BiO(N3) (space group P4/nmm, no. 129) by r2SCANh => formation energy per atom -0.01 eV per atom
LiAlSiO4 (space group Imma, no. 74) by DFT-r2SCAN => formation energy per atom -2.94 eV per atom; vs experiment: LiAlSiO4 (phase not stated): formation enthalpy -2124.2 kJ/mol (298 K)
Zr5Ge3C (space group P6_3/mcm, no. 193) by DFT-PBE => formation energy per atom -0.88 eV per atom
LiCoPO4 (lithium cobalt(II) phosphate) (space group Imma, no. 74) by r2SCAN+U => formation energy per atom -2.21 eV per atom
VPO4 (vanadium(III) orthophosphate) (space group I-4, no. 82) by r2SCAN+U => formation energy per atom -2.46 eV per atom
Tl4CdCl6 (space group Im-3m) by HSEsol => formation energy per atom -1.05 eV per atom
Nd2N (space group R-3m, no. 166) by optB86b-vdW => formation energy per atom -0.98 eV per atom
LiMgAlF6 (space group R3) by DFT-r2SCAN => formation energy per atom -3.70 eV per atom
PrPt (space group Pnma, no. 62) by DFT-PBE => formation energy per atom -1.09 eV per atom; vs experiment: PrPt (Cmcm): formation enthalpy -206.9 kJ/mol (298 K, high temperature calorimetry)
PdI2Br (space group C2/c) by r2SCAN+rVV10 => formation energy per atom -0.23 eV per atom
Lu2TeO6 (lutetium tellurate) (space group Pnnm, no. 58) by DFT-HSE06 => formation energy per atom -2.56 eV per atom
Sb2AsS2 (space group C2/m, no. 12) by DFT-PBE => formation energy per atom -0.17 eV per atom